First-principles data

We ran r²SCAN+rVV10//rev-vdW-DF2 on hydrogen abstraction from H2O* by iPr-amd* yielding OH* and HiPr-amd* on the (111) surface of copper (HiPr-amd: N,N'-diisopropylacetamidine, iPr-amd: N,N'-diisopropylacetamidinate) (remark: the same calculation in rev-vdW-DF2 missed its lab check) and found that its activation barrier from the separately adsorbed reactants is 0.11 eV. We ran rev-vdW-DF2 on the reaction Al(Me-amd)(C2H5)2* → Al(Me-amd)(C2H5)* + C2H5* on Al/Rh-terminated RhAl(110) (Me-amd: N,N'-dimethylacetamidinate) and found that its Al-C distance in the transition state (breaking bond) is 2.81 Å, its magnitude of the transition state's imaginary frequency (rigid slab) is 89 cm-1, its net Bader charge on the adsorbate in the transition state is 0.17 e and its zero-point correction to the forward barrier is 0.02 eV. When the abstraction reaction SiCl4 + CH3 → SiCl3 + CH3Cl in the gas phase is calculated with ωB97X-D3(BJ), the C-Cl distance (new bond in the second product) is 1.77 Å, the C-Cl Mayer bond order (new bond in the second product) is 0.97 and the Hirshfeld charge on the C in the second product is -0.08 e. We ran r²SCAN ΔSCF on HSE06 geometries on a Ge atom (bonded to 1 O at 1.78 Å and 3 Ge at 2.43 to 2.44 Å; 2.4 Å from the defect's centre; 0.8 Å into the Ge from the interface) at a Ge dangling bond (backed by two O and one Ge) (charge +1; 0.2 Å into the amorphous GeO2 from the interface) in a stack of GeO2/Ge(001) stack (structure 2) (remark: atoms' shifts narrowly missed their lab check; one small model of the interface) and found that its core-level Ge 2p binding-energy shift (relative to the mean line inside the Ge without the defect) is 1.05 eV. When the reaction Co(SiH3)(CO)⁺(g) → Co(SiH3)(g) + CO⁺(g) is calculated with ωB97M-V//ωB97X-D3(BJ) (remark: not checked against measurements; spin-contaminated), the dissociation energy at 0 K is 7.83 eV. We ran PBEsol on rescaled r²SCAN geometries on a B interstitial in TiAl3 [No. 139] (most stable configuration, B chemical potential from B2H6 (reactant) and H2 (product)) (remark: not checked against measurements) and found that its solution energy (without zero-point energy) is 1.01 eV and its solution energy (with zero-point energy from r2SCAN) is 0.70 eV. When a Pca2_1 Hf0.5Zr0.5O2 (001) slab in vacuum (6 cation layers) (polar along c, Hf and Zr ordered in alternate layers, positive face with 2 adsorbed H2O minus 1 H⁺, negative face with 2 adsorbed H2O plus 1 H⁺, all per 26 Å²) is calculated with r²SCAN+rVV10 (remark: not checked against measurements), the change from the bulk in the spacing between cation layers 1 and 2 (counted from the polarization's positive face) is -0.3 %, the change from the bulk in the spacing between cation layers 2 and 3 (counted from the polarization's positive face) is -0.6 %, the change from the bulk in the spacing between cation layers 3 and 4 (counted from the polarization's positive face) is -0.3 %, the change from the bulk in the spacing between cation layers 4 and 5 (counted from the polarization's positive face) is 0.1 % and the change from the bulk in the spacing between cation layers 5 and 6 (counted from the polarization's positive face) is -0.6 %. When a silicon–oxygen divacancy in HfSiO4 [No. 141] (charge -3, spin 1/2, about Cs symmetry, nucleus: O with 1 Si at 1.62 Å and 2 Hf at 2.14 to 2.24 Å, 2.14 Å from the atom with the most spin) is calculated with HSE06 hybrid DFT, the principal ¹⁷O hyperfine value (smallest in size) is -35.4 MHz, the principal ¹⁷O hyperfine value (middle in size) is -35.9 MHz, the principal ¹⁷O hyperfine value (largest in size) is -40.4 MHz and the core-polarization part of the isotropic ¹⁷O hyperfine coupling is 0.29 MHz. When the reaction Hf(CH3NCH2)(N(CH3)2)3* → Hf(N(CH3)2)3* + CH3NCH2* on Hf/N-terminated HfN(100) is calculated with optB88-vdW//rev-vdW-DF2 (remark: this method puts whole depositions too far uphill; the program warned about an electronic state), the reaction energy (each species adsorbed separately) is 0.59 eV. We ran HSE06 ΔSCF on r²SCAN+rVV10 geometries on a C atom (bonded to 3 H and N; one of 8 alike) of intact adsorbed Zr(NMe2)4 on bare amorphous InGaZnO4 (coverage 0.86 per nm²) (remark: its lab check passed, but had no case like this; one small patch, and a learned potential made the glass; partly dissociated, with a bond stretched by over 18%) and found that its core-level C 1s binding energy (from the vacuum level of the adsorbate-free surface, calibrated to one measured line) is 291.36 eV. When the reaction [C4H9O3P]H* + MoCl5 → [C4H9O3P]MoCl4* + HCl at a full inhibitor layer of butylphosphonic acid (bound by BuPO3H2 + OH* → PC4H10O3* + H2O; 3.4 per nm²) on a-TiO2 (4.1 OH/nm²) (1.46 nm² surface unit cell) is calculated with HSE06-D3(BJ)//r²SCAN+rVV10 (remark: not checked against measurements; from a constrained structure, not a true saddle; one patch of a glass that a learned potential made; the products lie above the transition state), the transition-state energy (relative to the separated reactants) is -0.36 eV. We ran scalar-relativistic Hartree-Fock on a free pair of neutral chlorine and bismuth atoms (lowest-energy state found, zero impact parameter, as a function of c.m. collision energy) (remark: not checked against measurements) and found that its distance of closest approach (at 300 eV) is 0.879 Å, its distance of closest approach (at 1000 eV) is 0.630 Å and its distance of closest approach (at 3000 eV) is 0.4382 Å. When ZnO (hexagonal, P63mc) with 6.25% Br occupancy on the O site (2.6×10²¹ cm⁻³) (periodic neutral impurities, r2SCAN lattice of the undoped host, spin-orbit coupling neglected) is calculated with r2SCAN meta-GGA (remark: the same calculation in HSE06 missed its lab check), the rise of the absorption edge (undoped host with as many electrons in rigid bands) is 1.998 eV, the optical effective mass (undoped host with as many electrons in rigid bands) is 0.584 m_e and the unscreened plasma energy (undoped host with as many electrons in rigid bands) is 2.50 eV. When interstitial Na in α-quartz SiO2 [P3221] is calculated with r2SCAN meta-GGA, the distance from the Na atom to its nearest neighbour, O (charge +1) is 2.18 Å and the distance from the Na atom to its nearest neighbour, O (charge 0) is 2.15 Å. We ran r²SCAN + T-matrix and Boltzmann transport on a vacancy on O's site in α-Al2O3 [R-3c] (charge +2, no free-carrier scattering, 1e20 defects/cm³) (remark: this method missed its lab check on dopants that give free carriers; the defect's scattering is probably a little low; a lower structure may have been missed; this charge state may not be the stable one) and found that its lattice thermal conductivity at 300 K (perpendicular to c) is 32.4 W/(m K) and its lattice thermal conductivity at 300 K (along c) is 33.4 W/(m K). We ran r²SCAN-D4//ωB97X-D3(BJ) (ωB97X-V for some structures) on the gas-phase ligand exchange MoCl5 + SiH2Cl2 → MoHCl4 + SiHCl3 (remark: not checked against measurements) and found that its activation enthalpy at 298 K (from separated reactants, doublet path) is 41.6 kJ/mol. When O vacancy close to the Al0.25Ga0.75N(0001)/Al2O3 interface (1.1 Å into the amorphous Al2O3 from interface 2, the N face, (000-1), of Al0.25Ga0.75N against Al2O3, total charge +1, reaction: H in the O vacancy → the vacancy + H on a nearby anion) is calculated with r2SCAN meta-GGA (remark: one path at one site in one model; the products have a lower arrangement; only H's modes are counted; not checked against measurements), the zero-point correction to the forward barrier (with hydrogen) is -0.079 eV, the zero-point correction to the forward barrier (with deuterium) is -0.056 eV, the zero-point correction to the reverse barrier (with hydrogen) is -0.175 eV, the zero-point correction to the reverse barrier (with deuterium) is -0.124 eV, the zero-point correction to the reaction energy (with hydrogen) is 0.096 eV and the zero-point correction to the reaction energy (with deuterium) is 0.068 eV. We ran HSE06 hybrid DFT on a Mo interstitial in wurtzite BeO [No. 186] (remark: a lower state may be missing; this method missed its lab check on levels) and found that its emission width at 300 K (electron capture at charge +2) is 0.85 eV. When an O atom (bonded to 2 Ga and 1 Zn; 3.37 Å from the defect) at an O vacancy holding one H (charge +1; as H on metal; the missing O was bonded to 2 In and 2 Ga; nearest metals In at 2.0 Å, Ga at 2.3 Å, In at 2.3 Å, Ga at 2.4 Å and In at 2.9 Å) in amorphous In-Ga-Zn oxide (In:Ga:Zn = 3:2:1) is calculated with HSE06 on r²SCAN geometries (remark: such values missed their lab check; a learned potential made the glass; the sign means little, as η is near 1), the quadrupole coupling C_Q of ¹⁷O is 4.25 MHz. When a Pca2_1 HfO2 (001) slab in vacuum (6 cation layers) (c as the polar axis, uptake of 2 H2O per surface plus transfer of 1 H⁺ from the positive to the negative surface, cell area 26 Å²) is calculated with LDA on r²SCAN+rVV10 geometries (remark: not checked against measurements; rough, as the bare film leaves this phase), the energy change from the bare film (per cell, taking up H2O, negative if favorable) is -7.970 eV. We ran ωB97X-D3(BJ) on gaseous Pd(hfac)⁺ (singlet, cation of: (hexafluoroacetylacetonato)palladium) and found that its Pd-O distance (center to ligand) is 1.904 Å and its O-Pd-O angle is 96 degrees. We ran r²SCAN-D4//ωB97X-D3(BJ) on the gas-phase ion-pair dissociation e⁻ + SO2Cl2 → SOCl2⁺ + O⁻ + e⁻ (remark: not checked against measurements) and found that its thermochemical threshold energy at 0 K is 13.14 eV. We ran optB88-vdW//r²SCAN+rVV10 on the reaction [C5H13O2Si]* + Ru(EtCp)2 → EtCp* + [C5H13O2Si]Ru(EtCp)* (Ru(EtCp)2 = bis(ethylcyclopentadienyl)ruthenium) at a full inhibitor layer of trimethoxy(propyl)silane (bound by Si(nPr)(OMe)3 + H* → SiC5H13O2* + CH4O; 2.3 per nm²) on hydroxylated monoclinic ZrO2(-111), with 4.5 bridging OH per nm² (1.33 nm² cell) (remark: not checked against measurements; from a constrained structure, not a true saddle) and found that its transition-state energy (relative to the separated reactants) is 4.39 eV and its activation barrier (from the adsorbed state) is 5.21 eV. When an oxygen–germanium divacancy in rutile GeO2 (charge -1, spin 1/2, about Cs symmetry, nucleus: O with 2 Ge at 1.90 to 1.91 Å, with the most spin) is calculated with PBEsol on HSE06 geometries, the isotropic ¹⁷O hyperfine coupling a is -18.9 MHz, the axial ¹⁷O hyperfine coupling b (A∥ = a + 2b) is -83.8 MHz, the quadrupole coupling eQVzz/h of ¹⁷O is -5.91 MHz and the net spin on the atom (in its Voronoi cell) is 0.568 electrons.